Simulation summary

Task: estimate the PBEsol (partly with r²SCAN force constants) + T-matrix and Boltzmann transport result for Ta on In's site in zinc-blende InP (F-43m) (charge +2, no free-carrier scattering) (remark: the same calculation in r2SCAN missed its lab check on dopants that give free carriers; the defect's scattering is probably a little low; from a small supercell, whose images affect the defect strongly).
Answer: κ_lat(300 K) at a defect concentration of 1×10¹⁷ cm⁻³ 50.9 W/mK, lattice thermal conductivity at 300 K for a defect concentration of 1 × 10¹⁸ cm⁻³ 49.4 W/mK, kL (300 K, defect conc. 1e19 cm⁻³) 39.3 W/mK, lattice thermal conductivity at 300 K for a defect concentration of 1 × 10²⁰ cm⁻³ 19.6 W/mK and lattice thermal conductivity κL (300 K, 1e21 defects/cm³) 8.15 W/mK

Q: What does r²SCAN+rVV10//rev-vdW-DF2 give for the reaction IrH(PF3)4(g) + SiH3N(CH3)2(g) → IrSi(s) + HN(CH3)2(g) + 4 PF3(g) + 3/2 H2(g) (remark: this method missed its lab check, putting depositions too far uphill)?
A: The reaction energy from total electronic energies is 1.68 eV, the ΔrG at 200 °C, pi = 1 bar for every gas is -1.70 eV, the ΔrG at 300 °C, pi = 1 bar for every gas is -2.34 eV and the ΔrG at 400 °C, pi = 1 bar for every gas is -2.98 eV.

Task: estimate the RPBE on rescaled PBEsol geometries result for the (40-43) surface of Ru (P63/mmc) (unreconstructed, terrace ending in a close pair of planes, vicinal to (10-11), second lowest-energy edge termination in PBEsol, whose least coordinated atom is Ru with 6 neighbours) (remark: not checked against measurements).
Answer: workfunction 4.5 eV
Experiment gives Ru (hexagonal close packed, P63/mmc) a work function of 4.71 eV.

Q: What does optB88-vdW//rev-vdW-DF2 give for the RhH(CO)₂* + H* → Rh(CO)₂* + H₂* step on the (110) surface of RhAl with mixed Al/Rh termination (remark: this method puts whole depositions too far uphill)?
A: The reaction energy E_rxn, non-interacting separate adsorbates is 0.07 eV.

Q: What does ωB97M-V//ωB97X-D3(BJ) give for gaseous CoF3 (name: cobalt trifluoride)?
A: The energy of the optimised anion relative to the vertically formed anion is -0.48 eV.

Q: What does rev-vdW-DF2 give for N in place of one Si atom 2.1 Å below the Sc-terminated ScSi(010) surface (axes c < a < b) (remark: run without spin, though it may be magnetic)?
A: The height of the nitrogen atom over the uppermost atoms of the pristine surface is -2.82 Å, the Δr(N) relative to the lattice site is 0.74 Å, the distance between N and the closest Sc atom is 2.06 Å, the partial charge on N from Bader analysis is -1.73 e and the Δr_max (host atoms) is 0.37 Å.

Q: What does r²SCAN+rVV10 give for the reaction Ga (adatom) + In (top layer) → Ga (top layer) + In (adatom) (incorporation of an adatom) on clean InN(11-20) (1.40 nm² cell)?
A: The bond length averaged over the Ga adatom's bonds to the host lattice is 2.84 Å.

Task: estimate the PBEsol ΔSCF on r²SCAN+rVV10 geometries result for an N atom (in C9H24HfN3; bonded to 2 C and Hf, and to In of the surface) of the adsorbed product of the step O-H* + Hf(NEtMe)4 → O-Hf(NEtMe)3* + HNEtMe on hydroxylated cubic bixbyite In₂O₃(111) (3.4 bridging OH/nm²) (adsorbed at a surface density of 0.56 × 10¹⁴ per cm²) (remark: its lab check passed, but had no case like this; the product may have lower forms).
Answer: N 1s XPS peak position on a binding-energy scale zeroed at the adsorbate-free surface's vacuum level and calibrated with one measured line 402.25 eV

Q: What does r²SCAN with half a core hole give for an O atom (of a hydroxyl; neighbours Ga at 1.96 Å (which has 4 O), In at 2.27 Å (6 O), In at 2.30 Å (6 O); H at 1.001 Å; 1.0 Å from the defect) at interstitial H (charge +1; as a hydroxyl; nearest metals Zn at 2.4 Å, In at 2.6 Å, Ga at 2.6 Å, In at 2.8 Å and In at 3.1 Å) in a-InGaZnO (In:Ga:Zn = 5:1:3) (broadened by 1 eV, energy scale aligned to the experimental peak of ZnO) (remark: such values missed their lab check; a learned potential made the glass)?
A: The X-ray absorption onset E_onset at the O K edge (0.25 Mb criterion) is 533.76 eV, the intensity-weighted mean energy of the O K-edge absorption (528–548 eV) is 540.11 eV, the energy of the 1st of 2 peaks in the oxygen K-edge X-ray absorption spectrum is 536.2 eV and the energy of the 2nd of 2 peaks in the O K-edge XANES is 540.5 eV.

Task: estimate the one-shot HSE06 on r²SCAN+rVV10 orbitals and geometries result for a free-standing (100) film of 6 cation layers cut from θ (C2/m) Al2O3 (indexed on a 11.8 × 2.9 × 5.6 Å cell, 2×1 cell, with 5 H2O taken up on each face per 33 Å² cell) (remark: not checked against measurements; some molecules are loosely bound and turn easily; sensitive to the arrangement of H).
Answer: ionization potential change ΔI compared with the bare slab (bulk valence band top to vacuum level, both faces averaged) -2.28 eV

Task: estimate the r²SCAN+rVV10 result for bis(ethylbenzene)molybdenum adsorbed on a full inhibitor layer of ethanol (bound by EtOH → C2H5O* + ½ H2; 6.7 per nm²), less one molecule per cell, on W (110), bare (slab cell with a surface area of 1.48 nm²) (remark: not checked against measurements; a better pose may have been missed; the reference layer relaxed to a lower form).
Answer: molecular E_ads, negative for exothermic adsorption -0.52 eV

Task: estimate the rev-vdW-DF2//r²SCAN+rVV10 result for the reaction RuCp2 → C10H9Ru* + H* (by C-H scission, with the H going to the surface's N; RuCp2 = bis(cyclopentadienyl)ruthenium) at a full inhibitor layer of pyridine (bound by pyridine → C5H4N* + ½ H2; 4.5 per nm²) on bare TiN(100) slab (slab cell with a surface area of 1.78 nm²) (remark: not checked against measurements; from a constrained structure, not a true saddle).
Answer: ΔE‡ relative to the separated reactants 3.67 eV, barrier height measured from the adsorbed state 4.21 eV and shift of the transition-state energy by the inhibitor, inhibited less uninhibited surface, each at its best site 3.26 eV